DFT results

We ran PET-OMat-S (machine-learned potential) on Sb incorporated on the Pt sublattice (Sb_Pt) (next to 2 Cu and 10 Pt) in CuPt7 in Fm-3m, no. 225 (1 out of 28) and found that its substitutional energy is -0.44 eV.